Simulation summary

elementary step N2H4* → 2 NH2* on an Rh(111) slab with 1.9 EtCp/nm² precoverage, periodic surface cell of 1.57 square nanometres
functional: rev-vdW-DF2
remark: this method missed its lab check on clean surfaces' barriers; any barrier to entering the layer is left out
saddle-point energy with respect to the gaseous reactant: -0.69 eV

reaction Co(EtCp)2* → Co(EtCp)* + (EtCp)* on Si-terminated CoSi2(111) precovered with 5.4 Cl per nm², periodic surface cell of 1.49 square nanometres
functional: r²SCAN+rVV10//rev-vdW-DF2
remark: the same calculation in rev-vdW-DF2 missed its lab check on clean surfaces' barriers; the saddle has no imaginary mode on a rigid slab; any barrier to entering the layer is left out; DFT didn't follow the whole path; the saddle is mainly another motion than the bond's breaking
saddle-point energy with respect to the gaseous reactant: -0.18 eV

the reaction Cu(dmap)2* → Cu(CH3N(CH3)CH2CH(CH2)O)(dmap)* + H* on Al-terminated θ-CuAl2(001) precovered with 2.7 C2H5 per nm², 1.83 nm² cell, dmap: 1-dimethylamino-2-propoxide
functional: optB88-vdW//rev-vdW-DF2
remark: the same calculation in rev-vdW-DF2 missed its lab check on clean surfaces' barriers; the surface itself rearranges
saddle-point energy with respect to the gaseous reactant: -3.52 eV
ETS(covered) − ETS(clean), both relative to the gas phase: -0.36 eV

the reaction Ir(CH2CHCH2)(CO)3* → Ir(CH2CHCH)(CO)3* + H* on Ir(111) precovered with 7.4 O per nm², 1.61 nm² cell
functional: RPBE//rev-vdW-DF2
remark: the barrier may be far too high, as the path may not begin at the reactant's lowest pose
saddle-point energy with respect to the gaseous reactant: 1.39 eV

*Zn(C2H5)2 → *Zn(C2H5) + *C2H5 on Mo(110) (C2H5 precoverage 3.6 nm⁻²), periodic surface cell of 1.12 square nanometres
functional: r²SCAN+rVV10//rev-vdW-DF2
remark: the same calculation in rev-vdW-DF2 missed its lab check on clean surfaces' barriers; the layer rearranges into a higher form than its reference, and a lower one may exist
saddle-point energy with respect to the gaseous reactant: -1.64 eV
ETS(covered) − ETS(clean), both relative to the gas phase: 0.29 eV

loss of one F atom from adsorbed RuOF4 to the Ru(0001) surface, leaving RuOF3* and F*, at a silicon precoverage of 11.8 atoms per nm², periodic surface cell of 1.02 square nanometres
functional: optB88-vdW//rev-vdW-DF2
remark: the same calculation in rev-vdW-DF2 missed its lab check on clean surfaces' barriers; the layer has a lower arrangement that the search missed; the surface itself rearranges; further bonds break past the saddle
saddle-point energy with respect to the gaseous reactant: -6.95 eV
ETS(covered) − ETS(clean), both relative to the gas phase: -2.50 eV

reaction Al(N(CH3)2)3* → Al(N(CH3)2)2* + N(CH3)2* on Al-terminated RuAl(100) precovered with 1.9 Me-amd per nm², 1.61 nm² cell, Me-amd: N,N'-dimethylacetamidinate
functional: RPBE//rev-vdW-DF2
saddle-point energy with respect to the gaseous reactant: 0.90 eV
ETS(covered) − ETS(clean), both relative to the gas phase: 1.41 eV

reaction TiBr4* → TiBr3* + Br* on Al-terminated γ-TiAl(110) precovered with 8.8 CH3 per nm², periodic surface cell of 1.37 square nanometres
functional: rev-vdW-DF2
remark: this method missed its lab check on clean surfaces' barriers; the surface itself rearranges; counts from the reactant's rearranged layer; the top may be too high, as its layer is in a higher form than the reactant's; the search may have missed a lower arrangement of the layer; may include a further rebuilding of the surface; the layer is metastable; only an estimate, as no saddle converged
saddle-point energy with respect to the gaseous reactant: 0.34 eV

NiSi(010) surface step SiCl2F2(ad) → SiClF2(ad) + Cl(ad) (Ni/Si-terminated, cell edges b < a < c)
functional: RPBE//rev-vdW-DF2
saddle-point energy with respect to the gaseous reactant: 0.92 eV

Ti(CH3)Cl3* dissociation to Ti(CH2)Cl3* + H* over Al-precovered, Al-terminated Al3Ti(110) (17.1 adatoms/nm²), periodic surface cell of 1.4 square nanometres
functional: r²SCAN+rVV10//rev-vdW-DF2
remark: the same calculation in rev-vdW-DF2 missed its lab check on clean surfaces' barriers; DFT didn't follow the whole path
saddle-point energy with respect to the gaseous reactant: -0.28 eV

the reaction H2* → 2 H* on Si-terminated TaSi2(10-12) precovered with 15.7 H per nm², 1.53 nm² cell
functional: r²SCAN+rVV10//rev-vdW-DF2
remark: the same calculation in rev-vdW-DF2 missed its lab check on clean surfaces' barriers; the layer has a lower arrangement that the search missed; the surface itself rearranges; counts from the reactant's rearranged layer; the search may have missed a lower arrangement of the layer; DFT didn't follow the whole path
saddle-point energy with respect to the gaseous reactant: 0.90 eV

reaction Ti(CH3CH(CH3)O)4* → Ti(CH3CH(CH3)O)3(CH3C(CH3)O)* + H* on Si-terminated C54-TiSi2(111) precovered with 2.8 CH3CH(CH3)O per nm², periodic surface cell of 1.82 square nanometres
functional: RPBE//rev-vdW-DF2
remark: the surface itself rearranges; the search may have missed a lower arrangement of the layer
saddle-point energy with respect to the gaseous reactant: 2.79 eV